DFT (r2SCAN) run on Hf2ZrIrN [Cmcm] finished: atomic volume = 16.5 Å3/atom